Computed values

orthorhombic InZn₂Cu₃Hf₃Mg₃ (space group Imm2, No. 44) / AM05 (remark: doubtful: it includes the strain energy of another functional's geometry) / ΔH_mix relative to MgHfCuZn (F4̄3m) and MgHfCuIn (F4̄3m): -0.643 meV/atom